[DFT (r2SCAN)] YCo2Al2 (I4/mmm): density of states within about 0.2 eV of the Fermi level = 0.801 states/eV per atom, shear modulus (Hill average) = 39.43 GPa, Young's modulus (Hill average) = 107.1 GPa, elastic constant C11 = 169.6 GPa, elastic constant C12 = 90.28 GPa, elastic constant C13 = 109.0 GPa
[MACE-MPA-0 (machine-learned potential)] Y2O (I41/amd): formation energy = -1.92 eV per atom